DFT results

According to DFT-HSE06, C7H10OS4Si [P-1, triclinic] has a calculated VBM–CBM gap of 3.77 eV.